First-principles data

cubic In$_{6}$Al$_{2}$O (space group #225); r²SCAN; density of states within about 0.2 eV of the Fermi energy: 0.420 states/eV per atom
hexagonal BaSi$_{2}$ (space group #186); WC; density of states within about 0.2 eV of the Fermi energy: 0.204 states/eV per atom
tetragonal In$_{3}$BN$_{2}$P$_{2}$ (space group #115), ε$_{biax}$ = +1.5% in the (001) plane; PBEsol+D3; density of states within about 0.2 eV of the Fermi energy: 0.099 states/eV per atom
trigonal Ga$_{4}$N$_{3}$As (space group #156); r²SCAN; density of states within about 0.2 eV of the Fermi energy: 0.089 states/eV per atom
rhombohedral HfCuAg$_{3}$Zn (space group #160); r²SCAN; density of states within about 0.2 eV of the Fermi energy: 0.252 states/eV per atom
tetragonal PdPtAgGa (space group #139); N12; density of states within about 0.2 eV of the Fermi energy: 0.277 states/eV per atom
trigonal Sc$_{3}$Rh$_{2}$ (space group #164); r²SCAN; density of states within about 0.2 eV of the Fermi energy: 0.676 states/eV per atom; orientationally averaged unscreened plasma frequency: 3.775 eV; intraband plasma frequency ω$_{p}$ (E ∥ ab): 3.301 eV; c-axis unscreened plasma energy: 4.579 eV; bulk resistivity × MFP, directional mean: 15.05 10⁻¹⁶ Ω m²; basal-plane ρλ: 20.13 10⁻¹⁶ Ω m²
orthorhombic MgZr$_{3}$N (space group #47), uniaxial [100] strain of -3.6%; MN15-L; density of states within about 0.2 eV of the Fermi energy: 0.643 states/eV per atom
rhombohedral AgSn$_{2}$Sb (space group #166); HSE; density of states within about 0.2 eV of the Fermi energy: 0.396 states/eV per atom; average Fermi velocity: 10.23 10⁵ m/s
hexagonal YAlGe (space group #189); OFR2; density of states within about 0.2 eV of the Fermi energy: 0.334 states/eV per atom
Pd3CuZn2 (space group P4/mmm); PBEsol+SOC; density of states within about 0.2 eV of the Fermi energy: 0.287 states/eV per atom
orthorhombic InAl$_{3}$N$_{3}$P (space group #38); vdW-DF2; density of states within about 0.2 eV of the Fermi energy: 0.082 states/eV per atom